Simulation summary

Compound & Case & Theory & Remark & co-adsorption energy of the two reactant molecules (negative if bound) [eV] & E(separated products) − E(separated reactants) [eV] & Energy of the separated products relative to the separated reactants for the best site found [eV] & Energy of the adsorbed products relative to the separated reactants [eV] \\
\hline
amorphous SiO2 with 1.4 free OH per nm² & etch step (*O)2Si(OH)2 + H2O(g) + H2O(g) → (*O)Si(OH)3 + *OH + H2O(g) (H2O breaking the Si-O back bond, with a second H2O as the proton's relay; once the site has reacted with 1 H2O), at the Si that starts bonded to O at 1.61, O at 1.62, O at 1.63 and O at 1.63 Å, whose 1.63 Å bond breaks, 1.45 nm² cell & RPBE//r2SCAN+rVV10 & not checked against measurements; one patch of a glass that a learned potential made; one site of one small amorphous model; the surface is metastable, as it has a lower form & -0.07 & 0.25 & -0.40 & 0.14 \\